Computed values

Task: estimate the HSE06 result for Li2O in P-62m.
Answer: computed smallest direct band-gap energy E_g,dir 7.12 eV